Simulation summary

compound  symmetry  case  functional  remark  result
C2N4O4Te3  C2/c  +3% uniaxial strain parallel to [100]  rVV10  -  volume 17.6 Å³ per atom
ordered AuIn0.5Ga0.5SeTe  C2  -  r2SCAN  -  lowest optical phonon at the zone centre (negative if imaginary) -29.74 cm⁻¹
Ca2B2SiO7  P-421m  +1% uniaxial strain parallel to [100]  PBEsol  -  mean electron mass 0.56 electron masses
TaIrCuAl5  P3m1  -  rev-vdW-DF2  doubtful: it includes the strain energy of another functional's geometry  energy of formation -0.31 eV per atom